Computed values

bismuth tantalate [Cmc21] / hybrid DFT (HSE06) / net magnetic moment 0.0 μB/atom
Li2BeCl4 [Fd-3m] / DFT (r2SCAN) / net magnetic moment 0.0 μB/atom
Y4Fe3O12 [P-1] / r2SCAN+U / formation energy -2.7 eV/atom
LaFe2Ni3 [Cmmm] / DFT (r2SCAN) / volume 15 Å³/atom